Simulation summary

[transition-state theory on r²SCAN+rVV10] Si(100)(2×1) with two Cl atoms per dimer (one on each Si), etch step (*Si)2(*SiCl)SiCl + HCl(g) → (*Si)(*SiCl)SiCl2 + *SiH (HCl breaking the Si-Si back bond; biaxially strained by +2%), simulation cell of 1.23 nm² (remark: this method missed its lab check on barriers): log₁₀ of the barrier-crossing rate (s⁻¹ per free site) from the gas phase at 25 °C and 1 Torr = -19.3, log₁₀ of the barrier-crossing rate (s⁻¹ per free site) from the gas phase at 250 °C and 1 Torr = -9.9, log₁₀ of the barrier-crossing rate (s⁻¹ per free site) from the gas phase at 600 °C and 1 Torr = -4.7, common logarithm of the rate coefficient in s⁻¹ for crossing the barrier from the adsorbed state at 25 °C = -13.6, common logarithm of the rate coefficient in s⁻¹ for crossing the barrier from the adsorbed state at 250 °C = -3.4
[transition-state theory on ωB97M-V//r²SCAN+rVV10] α-cristobalite SiO2(101) with 2.4 OSiMe3 and 2.4 OH per nm², etch step (*O)Si(CH3)3 + HCl(g) → *OH + SiCl(CH3)3(g) (HCl breaking the last Si-O back bond), 1.63 nm² cell (remark: r2SCAN+rVV10 missed its lab check on barriers): log10 r (r in s⁻¹ per free site) from the gas phase at 1 Torr, 25 °C = -21.9, log10 r (r in s⁻¹ per free site) from the gas phase at 1 Torr, 250 °C = -11.6, log10 r (r in s⁻¹ per free site) from the gas phase at 1 Torr, 600 °C = -6.1, log10 of the unimolecular rate constant in s⁻¹ at 25 °C, adsorbed state to transition state = -18.9, log10 of the unimolecular rate constant in s⁻¹ at 250 °C, adsorbed state to transition state = -5.7, log10 of the unimolecular rate constant in s⁻¹ at 600 °C, adsorbed state to transition state = 1.3